Simulation summary

Calculations on a nearest-neighbor $\mathrm{V_{Ge}}$–$\mathrm{O_{i}}$ pair in diamond-cubic germanium (at the measured lattice, charge -1, spin 1/2, about Cs symmetry, nucleus: Ge with 4 Ge at 2.45 to 2.48 Å, 6.5 Å from the atom with the most spin) with r2SCAN on HSE06 geometries (remark: probably depends on the cell's size; sensitive to the k-mesh) yield a local spin population from Voronoi analysis of 0.015 electrons.
With HSE06, we obtain for Al on Si's site next to F on O's site in α-quartz SiO2 in P3221 (charge +1, spin 1/2, about C1 symmetry, nucleus: Si with 4 O at 1.60 to 1.63 Å, 3.65 Å from the atom with the most spin) (remark: HSE06, which gave the structure, may spread the hole too far) a local spin population from Voronoi analysis of -0.005 electrons, a net s-electron spin within the atom's projector augmented-wave sphere of -0.002 electrons, a N$_p$↑ − N$_p$↓ in the atom's PAW sphere of -0.004 electrons and an integrated d spin density inside the atomic PAW sphere of -0.001 electrons.
With PBEsol on HSE06 geometries, we obtain for the $\mathrm{Cr_{Si}}$ defect in 4H-silicon carbide (4H polytype, charge -1, spin 3/2, on the quasi-cubic site of Si, about Cs symmetry, nucleus: Si with 4 C at 1.85 to 1.89 Å, 3.08 Å from the atom with the most spin, mean of 4 alike) a local spin population from Voronoi analysis of 0.027 electrons.
With r2SCAN on HSE06 geometries, we obtain for a nearest-neighbor $\mathrm{V_{O}}$–$\mathrm{V_{O}}$ pair in monoclinic hafnia (charge +1, spin 1/2, on the O site with 4 Hf at a mean 2.20 Å and the O site with 3 Hf at a mean 2.08 Å, about C1 symmetry, nucleus: Hf with 5 O at 2.03 to 2.23 Å, 3.43 Å from the atom with the most spin) a local spin population from Voronoi analysis of 0.192 electrons.
Calculations on the $\mathrm{Sn_{Si}}$ defect in orthorhombic Si$_2$N$_2$O (disilicon dinitride oxide) in Cmc2$_1$, #36 (charge -1, spin 1/2, about C1 symmetry, nucleus: Si with 1 O at 1.61 Å and 3 N at 1.66 to 1.75 Å, 3.07 Å from the atom with the most spin) with HSE06 (remark: this charge is never the stable one) yield a local spin population from Voronoi analysis of 0.009 electrons, a net s-electron spin within the atom's projector augmented-wave sphere of -0.001 electrons, a N$_p$↑ − N$_p$↓ in the atom's PAW sphere of 0.002 electrons and an integrated d spin density inside the atomic PAW sphere of 0.003 electrons.
Calculations on a nearest-neighbor $\mathrm{F_{O}}$–$\mathrm{V_{In}}$ pair in bixbyite indium(III) oxide (charge -1, spin 1/2, on the In site with 6 O at a mean 2.19 Å, about C1 symmetry, nucleus: F with 3 In at 2.21 to 2.31 Å, part of the defect, 4.61 Å from the atom with the most spin) with PBEsol on HSE06 geometries (remark: this charge is never the stable one) yield a local spin population from Voronoi analysis of 0.000 electrons.
With PBEsol on HSE06 geometries, we obtain for Ge on Si's site next to interstitial C in diamond cubic Si in Fd-3m (charge +1, spin 1/2, about Cs symmetry, nucleus: Si with 1 C at 1.85 Å and 3 Si at 2.34 to 2.45 Å, 1.85 Å from the atom with the most spin) (remark: sensitive to the k-mesh) a local spin population from Voronoi analysis of 0.018 electrons.
Calculations on a nearest-neighbor $\mathrm{V_{Ga}}$–$\mathrm{V_{P}}$ pair in zinc-blende gallium phosphide in F-43m, #216 (charge -1, spin 1/2, about Cs symmetry, nucleus: Ga with 3 P at 2.31 to 2.32 Å, 4.21 Å from the atom with the most spin) with DD-PBE0 on HSE06 geometries (remark: this charge is never the stable one) yield a local spin population from Voronoi analysis of 0.151 electrons.